Calculated properties

β-Si3N4(10-10) surface with 4.5 NH2 groups and 4.5 NH groups per nm², etch step (*N)3SiF + HCl(g) → (*N)2SiClF + *NH (HCl breaking the Si-N back bond), simulation cell of 1.32 nm²
functional: transition-state theory on HSE06-D3(BJ)//r²SCAN+rVV10
remark: r2SCAN+rVV10 missed its lab check on barriers; a higher saddle may lie on the way
log₁₀ of the barrier-crossing rate (s⁻¹ per free site) from the gas phase at 600 °C and 1 Torr: -3.4

bare tetragonal SrTiO3(001), SrO-ended, etch step CF3I(g) → CF3 (on 1 O and 2 Sr) + I (on 2 Sr), with the surface's Ti-O, Sr-O and Sr-O parted (CF3I breaking its C-I bond), 1.21 nm² cell
functional: transition-state theory on ωB97M-V//r²SCAN+rVV10
remark: not checked against measurements
log10 r (r in s⁻¹ per free site) from the gas phase at 1 Torr, 250 °C: -9.8
log10 r (r in s⁻¹ per free site) from the gas phase at 1 Torr, 600 °C: -5.0
log10 of the kinetic constant in s⁻¹ for the adsorbed molecule passing over the barrier at 25 °C: -19.9
log10 of the kinetic constant in s⁻¹ for the adsorbed molecule passing over the barrier at 250 °C: -5.8
log10 of the kinetic constant in s⁻¹ for the adsorbed molecule passing over the barrier at 600 °C: 1.7